Calculations on CaZn<sub>2</sub>P<sub>2</sub>(11-20) in No. 164 (8.0 Å thick film) with PET-OMAD-S (machine-learned potential) yield a γ<sub>surf</sub> of 0.87 J m-2.
With SevenNet-l3i5 (machine-learned potential), we obtain for Ti<sub>2</sub>CuAl(110) in No. 47 (4.6 Å thick film) a γ<sub>surf</sub> of 1.30 J m-2.